## Al3Ru2 (I4/mmm, tetragonal), Ga atom occupying a Ru lattice site, rich limits set by the pure elements or spontaneous vacancies, ignoring other compounds
r²SCAN results
remark: not checked against measurements
solution energy of Ga under Ru-rich conditions, relative to bulk Ga: 1.81 eV
solution energy of Ga under Al-rich conditions, relative to bulk Ga: -0.11 eV

## single Rh interstitial in borosilicate glass containing four B per 15 Si atoms, charge 0, mean over cells' lowest sites
DD-PBE0 on r2SCAN geometries results
remark: not checked against measurements; the glass is a bond-switching model
solution energy with a gas-phase Rh atom as reference: -0.46 eV

## copper dialuminide (I4/mcm, tetragonal), Sc atom occupying a Cu lattice site, rich limits set by the pure elements or spontaneous vacancies, ignoring other compounds
PBEsol on r2SCAN geometries results
remark: not checked against measurements
solution energy of Sc under Cu-rich conditions, relative to bulk Sc: 1.57 eV
solution energy of Sc under Al-rich conditions, relative to bulk Sc: 1.05 eV

## Ni2Si (Pnma), Mg on Ni's site, the lowest of the inequivalent sites, rich limits set by the pure elements or spontaneous vacancies, ignoring other compounds
RPBE on r2SCAN geometries results
remark: not checked against measurements
solution energy of Mg under Ni-rich conditions, relative to bulk Mg: 1.12 eV
solution energy of Mg under Si-rich conditions, relative to bulk Mg: 0.35 eV

## niobium diboride (P6/mmm, hexagonal), interstitial Re
r²SCAN results
remark: not checked against measurements; the ideal crystal is unstable in this method; it pushes an atom of B off its site
heat of solution of Re from bulk rhenium: 8.57 eV

## Al3Ni2 (P-3m1, trigonal), Ag atom occupying an Al lattice site, the lowest of the inequivalent sites
RPBE on r2SCAN geometries results
remark: not checked against measurements
solution energy of Ag relative to bulk Ag and bulk Al: 1.61 eV

## niobium nitride (P-6m2, hexagonal), one F atom captured by the Nb monovacancy, F next to 2 Nb and 4 N, including the vacancy's formation, F taken from F2 gas, removed Nb referred to the pure element
PBEsol on rescaled r2SCAN geometries results
remark: not checked against measurements
solution energy without ZPE correction: 1.64 eV
E_sol incl. r2SCAN ZPE: 1.69 eV

## single interstitial Mo atom in a-As2Se3, charge +2, Fermi level at mid-gap, mean over cells' lowest sites
PBEsol on r2SCAN geometries results
remark: not checked against measurements; a learned potential made the glass; the guest binds to a flaw of the glass in some cells
insertion energy relative to bulk Mo: -0.03 eV
solution energy with a gas-phase Mo atom as reference: -7.14 eV

## rhodium silicide (Pnma, orthorhombic), Ni atom occupying a Si lattice site, rich limits set by the pure elements or spontaneous vacancies, ignoring other compounds
PBEsol on r2SCAN geometries results
remark: not checked against measurements
solution energy of Ni under Rh-rich conditions, relative to bulk Ni: 1.13 eV
solution energy of Ni under Si-rich conditions, relative to bulk Ni: 2.90 eV

## trinickel silicide (Pm-3m, cubic), Ti atom occupying a Ni lattice site
PBEsol on r2SCAN geometries results
remark: not checked against measurements
solution energy of Ti relative to bulk Ti and bulk Ni: -0.02 eV

## single interstitial Mo atom in a-GeSe, charge +1, Fermi level at mid-gap, mean over cells' lowest sites
r2SCAN+rVV10 on r2SCAN geometries results
remark: not checked against measurements; a learned potential made the glass
insertion energy relative to bulk Mo: 0.39 eV
solution energy with a gas-phase Mo atom as reference: -5.60 eV

## titanium disilicide (Cmcm, orthorhombic), Ni atom occupying a Ti lattice site, rich limits set by the pure elements or spontaneous vacancies, ignoring other compounds
optB86b-vdW on r2SCAN geometries results
remark: not checked against measurements
solution energy of Ni under Ti-rich conditions, relative to bulk Ni: 2.40 eV
solution energy of Ni under Si-rich conditions, relative to bulk Ni: 0.70 eV

## niobium disilicide (P6222, hexagonal), interstitial P, most stable site, P next to 4 Si and 4 Nb, P taken from PH3 with release of H2
r²SCAN results
remark: not checked against measurements
solution energy without ZPE correction: 3.01 eV
solution energy E_sol including zero-point energy: 2.83 eV

## RhAl (Pm-3m), Pd on Rh's site
PBEsol on r2SCAN geometries results
remark: not checked against measurements
solution energy of Pd relative to bulk Pd and bulk Rh: 0.69 eV

## niobium trialuminide (I4/mmm, tetragonal), Au atom occupying an Al lattice site, the lowest of the inequivalent sites
RPBE on r2SCAN geometries results
remark: not checked against measurements
solution energy of Au relative to bulk Au and bulk Al: 0.23 eV

## TiN (Fm-3m), Rh on Ti's site, rich limits set by the pure elements or spontaneous vacancies, ignoring other compounds
RPBE on r2SCAN geometries results
remark: not checked against measurements
solution energy of Rh under Ti-rich conditions, relative to bulk Rh: 4.59 eV
solution energy of Rh under N-rich conditions, relative to bulk Rh: 2.83 eV

## AlNTi2 (P63/mmc, hexagonal), vanadium atom occupying a Ti lattice site
PBEsol on r2SCAN geometries results
remark: not checked against measurements
solution energy of V relative to bulk V and bulk Ti: 0.81 eV

## tantalum hemicarbide (P-3m1, trigonal), one B atom captured by the C monovacancy, B next to 6 Ta, including the vacancy's formation, B taken from B2H6 with release of H2, removed C referred to the pure element
r2SCAN+rVV10 on rescaled r2SCAN geometries results
remark: not checked against measurements
solution energy without ZPE correction: 0.64 eV
E_sol incl. r2SCAN ZPE: 0.33 eV

## Nb4N3 (I4/mmm), Os on N's site, the lowest of the inequivalent sites
r²SCAN results
remark: not checked against measurements
heat of solution of osmium (references: bulk Os, N2): 8.29 eV

## MoSi2 (I4/mmm), interstitial Os
PBEsol on r2SCAN geometries results
remark: not checked against measurements; may not be converged with the cell's size
heat of solution of Os from bulk osmium: 6.49 eV

## Ti2AlC (P63/mmc), interstitial Cl, most stable site, Cl next to 2 Ti and 3 Al, Cl taken from HCl with release of H2
r²SCAN results
remark: not checked against measurements
solution energy without ZPE correction: 1.69 eV
solution energy E_sol including zero-point energy: 1.69 eV

## single interstitial Mo atom in a-HfAl2O5, charge +5, Fermi level at mid-gap, mean over cells' lowest sites
r2SCAN+rVV10 on r2SCAN geometries results
remark: not checked against measurements; a learned potential made the glass
solution energy with a gas-phase Mo atom as reference: -3.03 eV

## tantalum carbide (Fm-3m, cubic), one S atom captured by the C monovacancy, S next to 6 Ta and 12 C, including the vacancy's formation, S taken from H2S with release of H2, removed C referred to the pure element
r2SCAN+rVV10 on rescaled r2SCAN geometries results
remark: not checked against measurements
solution energy without ZPE correction: 1.68 eV
E_sol incl. r2SCAN ZPE: 1.61 eV

## Ta2N (P-31m), interstitial Mg
PBEsol on r2SCAN geometries results
remark: not checked against measurements
heat of solution of Mg from bulk magnesium: 8.07 eV